Mn on Ga's site next to interstitial F in wurtzite GaN [P63mc] (charge -1, spin 2, about Cs symmetry, nucleus: Mn with 1 F at 1.82 Å and 4 N at 1.95 to 2.08 Å, part of the defect and with the most spin) was studied in PBEsol on HSE06 geometries (remark: not checked against measurements), where its quadrupole coupling eQVzz/h of ⁵⁵Mn equals 15.5 MHz. Within r²SCAN+rVV10, non-polar orthorhombic (Pbcn) HfO2 with Si on 3.12% of the cation sites and Sn on 3.12% of the cation sites (stress-free, one quasi-random Hf30SiSnO64 cell) (remark: not checked against measurements) is found to have an energy relative to the polar Pca21 phase of 32.4 meV per formula unit. Sc on Hf's site next to interstitial H in HfZrO4 [Pc] (net spin 1 μB at charge +1 and 0 μB at charge 0, in a metastable form at charge +1) was studied in HISS, where its mass-weighted displacement ΔQ between the charge states (+1/0) equals 2.82 amu^½ Å and its largest displacement of an atom between the charge states (+1/0) equals 0.19 Å. Within HSE06 hybrid DFT, bismuth incorporated on the hafnium sublattice (Bi(Hf)) in baddeleyite-type HfO₂ (charge 0, spin 1/2, about C1 symmetry, nucleus: Hf with 7 O at 2.03 to 2.24 Å, 3.93 Å from the atom with the most spin) (remark: this charge is never the stable one; the isotropic part lacks core polarization) is found to have an isotropic ¹⁷⁷Hf hyperfine coupling a of 5.27 MHz and an axial ¹⁷⁷Hf hyperfine coupling b (A∥ = a + 2b) of 1.14 MHz. Within DFT (PBEsol), the band of the Ru-C stretch of CH bonded to two C and Ru (one mode per cell) at the reacting site before the step O-Ru(C5H5)* + HCOOH → O-Ru(O2CH)* + CpH (earlier: RuCp2 binds at O-H and loses Cp as CpH) on (101) surface of α-cristobalite SiO₂ with 4.9 Q³ silanols/nm² (1.6 nm² supercell) (remark: not checked against measurements; less sure, as it couples to atoms that were held) is found to have an infrared intensity (per cell, field normal to the surface) of 0.6 km/mol. gaseous Ti2(dmap)2(OiPr)6 (from the crystal with space group P-1, 2 formula units per primitive cell, hypothetical packing copied from the Zr analogue, an ordered model of a disordered crystal) was studied in rev-vdW-DF2, where its dipole moment equals 2.79 D, its mean Ti-O bond length equals 1.980 Å, its mean Ti-N bond length equals 3.131 Å and its mean bridged Ti-Ti distance equals 2.987 Å. Within rev-vdW-DF2, subsurface interstitial O under the Ru(10-11) surface (1.5 O atoms/nm², most stable site up to 2.15 Å deep) is found to have a largest displacement of a host atom of 0.56 Å and a strain energy of the host lattice of 1.99 eV. the product complex of the gas-phase abstraction Rh(MeCp)(chd) + O → Rh(cyclo[CH2CHCHCHCHCH])(MeCp) + OH (triplet; chd: 1,3-cyclohexadiene) was studied in PBE0-D3(BJ)//ωB97X-D3(BJ) (remark: not checked against measurements), where its enthalpy at 298 K relative to the separated reactants equals -254.5 kJ/mol. MoO₂I₂ adsorbed on C₂H₅-precovered Mo(110) with 3.6 C₂H₅ per nm² (1.12 nm² surface supercell) was studied in RPBE//rev-vdW-DF2 (remark: the same calculation in rev-vdW-DF2 missed its lab check on clean surfaces), where its adsorption energy (negative if bound) equals -2.54 eV. Within HSE06 on r²SCAN geometries, an O atom (bonded to 3 In and 1 Zn; 2.88 Å from the defect) at interstitial H (charge -1; as H on metal; nearest metals Zn at 1.6 Å, In at 1.9 Å, Zn at 2.4 Å, Zn at 3.1 Å and Zn at 3.4 Å) in amorphous In-Zn oxide (In:Zn = 1:3) (remark: such values missed their lab check; a learned potential made the glass; usually not the lowest form at this charge) is found to have a quadrupole coupling C_Q of ¹⁷O of 2.15 MHz. C on N's site next to O on N's site in wurtzite AlN [P63mc] (charge -1, spin 1/2, about Cs symmetry, nucleus: O with 4 Al at 1.84 to 2.03 Å, part of the defect, 2.02 Å from the atom with the most spin) was studied in HSE06 hybrid DFT (remark: this charge is never the stable one), where its principal ¹⁷O hyperfine value (smallest in size) equals -211 MHz, its principal ¹⁷O hyperfine value (middle in size) equals -211 MHz, its principal ¹⁷O hyperfine value (largest in size) equals -241 MHz and its core-polarization part of the isotropic ¹⁷O hyperfine coupling equals 4.28 MHz. Within transition-state theory on rev-vdW-DF2//r²SCAN+rVV10, the ligand transfer O* + CF4 → O-CF3* + F*, which hands F to a top In atom (originally bonded to 5 O) on bare (111) facet of bixbyite-structured In₂O₃ (surface unit cell of 1.78 nm²) (remark: not checked against measurements; the ligand ends on another atom) is found to have a log10 of the rate of crossing the barrier in s⁻¹ (from the gas at 1 Torr, per free site, 150 °C) of -23.1, a log10 of the rate of crossing the barrier in s⁻¹ (from the gas at 1 Torr, per free site, 250 °C) of -18.2, a log10 of the rate of crossing the barrier in s⁻¹ (from the gas at 1 Torr, per free site, 350 °C) of -14.9, a log10 of the rate constant of crossing the barrier in s⁻¹ (from the adsorbed state, 150 °C) of -15.3, a log10 of the rate constant of crossing the barrier in s⁻¹ (from the adsorbed state, 250 °C) of -10.1 and a log10 of the rate constant of crossing the barrier in s⁻¹ (from the adsorbed state, 350 °C) of -6.6. As on Ge's site next to a vacancy of Ge in diamond-cubic Ge [Fd-3m] (net spin 1 μB at charge 0 and 0 μB at charge -1) was studied in HISS (remark: the spin is unsure), where its mass-weighted displacement ΔQ between the charge states (0/-1) equals 3.45 amu^½ Å and its largest displacement of an atom between the charge states (0/-1) equals 0.31 Å. Within harmonic transition-state theory on RPBE//rev-vdW-DF2, MoOBr* → MoBr* + O* on the Mo/Si-terminated (110) surface of tetragonal MoSi₂ (remark: the saddle has no imaginary mode on a rigid slab) is found to have a log10 of the forward rate constant in s⁻¹ (200 °C) of -1.6, a log10 of the forward rate constant in s⁻¹ (300 °C) of 0.9, a log10 of the forward rate constant in s⁻¹ (400 °C) of 2.7 and a log10 of the backward rate constant in s⁻¹ (300 °C, per site at unit coverages) of 6.2. Within r2SCAN meta-GGA, Re solute in tetragonal Ti₂N [P4₂/mnm] (Δμi ≤ 0 and vacancy E_f ≥ 0 as the only bounds on the rich limits, no limits from other compounds) (remark: not checked against measurements; a lower, disordered structure isn't counted; this route is in doubt) is found to have an equilibrium activation energy of diffusion as an interstitial, from its most stable site (Ti-rich) of 4.44 eV and an equilibrium activation energy of diffusion as an interstitial, from its most stable site (N-rich) of 6.64 eV. Within HSE06 hybrid DFT, interstitial H in the near-interface region of the Al₂SiO₅/GaN(0001) system (2.5 Å into the amorphous Al2SiO5 from interface 1, the Ga face, (0001), of GaN against Al2SiO5, bonded to 1 O at charge +1, bonded to 1 Al + 1 Si at charge -1) (remark: one site in one model; one charge is only metastable; includes a wider rearrangement of the stack; this method missed its lab check) is found to have a transition level above valence band of GaN (+1/-1) of 3.25 eV, a transition level below conduction band of GaN (+1/-1) of -0.04 eV, a transition level above valence band of amorphous Al2SiO5 (+1/-1) of 4.07 eV and a transition level below conduction band of amorphous Al2SiO5 (+1/-1) of 1.65 eV. Within r²SCAN with a full core hole, an O atom (neighbours Ga at 1.90 Å (which has 4 O), Zn at 1.96 Å (4 O), Zn at 1.98 Å (4 O), Zn at 2.36 Å (5 O)) in Ga-Zn-O in the amorphous phase (Ga:Zn at. ratio 1:5) (pristine, quenched model 4, 1 eV broadening, energies calibrated against the measured ZnO peak) (remark: not checked against measurements; a learned potential made the glass) is found to have a peak cross-section of the O K-edge absorption (1st of 2 peaks) of 1.18 Mb and a peak cross-section of the O K-edge absorption (2nd of 2 peaks) of 0.44 Mb. Within RPBE//rev-vdW-DF2, the reaction H2* + Cl* → HCl* + H* on Al-terminated Al3Ti(110) precovered with 11.4 Cl per nm² (1.4 nm² surface supercell) (remark: the surface itself rearranges; the layer rearranges into a lower form than its reference; an adsorbed state may be short-lived; the layer has a lower arrangement that the search missed; the barrier may be far too high, as the path may not begin at the reactant's lowest pose; the layer rearranges into a higher form than its reference, and a lower one may exist; may include a further rebuilding of the surface; a lower path, on which other bonds change too, may exist; a lower path may have been missed) is found to have a reverse activation barrier from the separately adsorbed products of 2.91 eV. Within HSE06 hybrid DFT, the platinum interstitial (Ptᵢ) in hawleyite (CdS) (remark: a lower state may be missing; spin-orbit coupling matters here, and is left out; less sure for a partly filled d or f shell; this method missed its lab check) is found to have a transition level above valence band (+2/+1) of 0.31 eV, a transition level below conduction band (+2/+1) of 1.80 eV, a transition level above valence band (+1/0) of 0.85 eV and a transition level below conduction band (+1/0) of 1.26 eV. gaseous SbMe2(NiPr2) (name: (diisopropylamido)dimethylantimony) was studied in ωB97X-D3(BJ), where its zero-point energy equals 7.322 eV. Within optB88-vdW//rev-vdW-DF2, Mo((CH3)3CN)2(N(CH3)2) adsorbed on Si-terminated Mo5Si3(110) (remark: the same calculation in rev-vdW-DF2 missed its lab check) is found to have a formation energy (against Mo(s), CH4(g), NH3(g) and H2(g)) of 5.92 eV. S on P's site next to a vacancy of P in zinc-blende InP [F-43m] (in the lowest form on its migration path) was studied in r2SCAN meta-GGA (remark: the pair may not be bound; this method missed its lab check), where its lowest principal value of the elastic dipole (positive if it expands the crystal) (charge +2, Fermi level at the valence band top) equals -6.5 eV, its middle principal value of the elastic dipole (positive if it expands the crystal) (charge +2, Fermi level at the valence band top) equals -0.1 eV and its highest principal value of the elastic dipole (positive if it expands the crystal) (charge +2, Fermi level at the valence band top) equals 2.1 eV. The etch step (*N)2(*NH)SiF + HF(g) + NH3(g) → (*N)(*NH)SiF2 + *NH + NH3(g) (HF breaking the Si-N back bond (to *N), with NH3 as the proton's relay) on β-Si₃N₄(0001) with a mixed termination of 6.0 NH and 6.0 F per nm² (1.50 nm² supercell) was studied in r²SCAN+rVV10 (remark: this method missed its lab check on barriers; a better way to the gas may need less), where its overall barrier (largest rise from any state to a later one, desorption included) equals 1.28 eV. Within harmonic transition-state theory on rev-vdW-DF2, the reaction Ru(EtCp)2* + H* → Ru(EtCp)* + EtCpH* on Al-terminated RuAl(100) precovered with 13.6 H per nm² (1.61 nm² cell, EtCpH: 1-ethylcyclopentadiene) (remark: this method missed its lab check on clean surfaces' barriers; only an estimate, as no saddle converged; may be too fast, as any rise to the separated fragments isn't counted) is found to have a log10 of the forward rate constant in s⁻¹ (200 °C, per site at unit coverages) of -5.0, a log10 of the forward rate constant in s⁻¹ (300 °C, per site at unit coverages) of -2.1 and a log10 of the forward rate constant in s⁻¹ (400 °C, per site at unit coverages) of 0.0.